Hf(NH2)(HF)F3 adsorbed on Hf/N-terminated HfN(100) | rev-vdW-DF2 (remark: some starts fell apart, so it may be short-lived) | Hf–N bond distance in the adsorbate 2.16 Å | N–H bond distance in the adsorbate 1.02 Å